When RbYO$_{2}$ in P6$_{3}$/mmc is calculated with r2SCAN+rVV10, the E$_{b}$ (indirect exciton, incl. ionic screening) is 0.2127 eV, the phonon-screened binding energy E$_{b}$ of the lowest-energy exciton is 0.2127 eV, the radius of the lowest-energy exciton including ionic screening is 4.4 Å, the fraction of the lowest exciton's binding energy lost to lattice screening is 59 % and the energy below which phonons contribute 90% of the ionic screening is 65 meV.

We ran r2SCAN+rVV10 on NaBa$_{2}$AgO$_{4}$ in I4/mmm and found that its E$_{b}$ (indirect exciton, incl. ionic screening) is 0.2390 eV, its phonon-screened binding energy E$_{b}$ of the lowest-energy exciton is 0.2390 eV, its radius of the lowest-energy exciton including ionic screening is 3.9 Å, its fraction of the lowest exciton's binding energy lost to lattice screening is 49 % and its energy below which phonons contribute 90% of the ionic screening is 75 meV.